DFT results

ordered Ga0.5In0.5P (P3m1) by HSE06@PBE -> theoretical smallest direct gap 1.501 eV; vs experimental value: Ga0.5In0.5P (alloy, F-43m): band gap 1.9 eV (298 K, direct, random alloy (disordered Ga/In))
Cl1 Cu1 In1 P1 (I212121), +1% isotropic strain within the (001) plane by PBE+D3(BJ) -> theoretical smallest direct gap 0.436 eV
In2 N3 Sc1 (Cmc21), uniaxial strain ∥ [001]: -1% by PBEsol -> theoretical smallest direct gap 1.753 eV
HgZn3Se4 (P3m1), on the lattice of HgZn3S4 by PBEsol -> theoretical smallest direct gap 0.584 eV